| crystal | symmetry | system | theory | result |
|---|---|---|---|---|
| Tl₂S (thallium(I) sulfide) | P-3m1 | - | r2SCAN+rVV10 | compression modulus 21 GPa |
| Y-Mg-Sn compound Y₄Mg₃Sn | R-3m | - | r2SCAN+rVV10 | V/N 26.7 Å3/atom |
| ZnGaGeAs₃ | Cm | - | r2SCAN+rVV10 | shear modulus of elasticity 45 GPa; E-modulus 111 GPa |
| Mn2CoGe | Imm2 | - | r²SCAN | crystal density 7.63 g/cm³; signed distance to the hull of all other phases (positive above) 92 meV per atom; cohesion energy 3.89 eV atom⁻¹; density of states at the Fermi level 0.56 per eV per atom |
| sodium tantalum oxide NaTa₃O₈ | C2/c | - | r²SCAN | shear modulus of elasticity 65 GPa; E-modulus 166 GPa |
| B3 beryllium telluride | - | - | derived from HSE06, and from the study of doping limits (r2SCAN, against HSE06's band edges) | width of the Fermi-level window between the doping limits 3.01 eV |
| AgSbSe | C2/m | - | r2SCAN+rVV10 | crystal density 6.80 g/cm³; signed distance to the hull of all other phases (positive above) 96 meV per atom; cohesion energy 2.95 eV atom⁻¹; density of states at the Fermi level 0.13 per eV per atom |
| indium telluride In₃Te₄ | R-3m | - | r2SCAN+rVV10 | energy cost of exfoliation per unit area (ΔE_exf) 18.27 meV/Å^2 |
| neodymium gallium antimonide NdGaSb₂ | I-42d | - | r2SCAN+rVV10 | compression modulus 68 GPa |
| YSc3Ni4 | P21/m | - | r²SCAN | V/N 17.2 Å3/atom |
| Au(NO₂)(NO₃)₄ (nitronium tetranitratoaurate) | P2₁/c | (102) surface plane | r2SCAN+rVV10 | surface formation energy 0.25 J m⁻² |
| titanium nickel silicide Ti₂NiSi₂ | C2/m | (10-1) surface plane, without spin polarization | r²SCAN | E_vac − EF 3.99 eV |